formula, case, theory, defect formation energy [eV]
beta-silicon nitride, "neutral lithium at an interstitial site (Li_i), supercell of 28 atoms, under silicon-rich conditions", MACE-MPA-0 (machine-learned potential), -0.9